Calculated properties

Compound	Symmetry	Case	Method	Result
Cu1 O3 Sr2	Immm, No. 71	Al dopant on a Cu site (AlCu), 1 in 5	HSE06	substitution energy E_sub -4.09 eV
S5 Se3 Ta1 W3	P3m1, No. 156	Sb dopant on a W site (SbW) (site 1 of 3), 1 in 9	HSEsol	density of states within about 0.4 eV of the Fermi energy 0.220 states/eV per atom
Pb5 S1 Se2 Te2(110) surface	I4mm, No. 107	8.8 Å film	r2SCAN	calculated E_gap 1.12 eV
Ni2 Sn1 Y2	-	(010) thin film, about 11 Å thick, with Au for the outermost Ni	AM05	work function 3.74 eV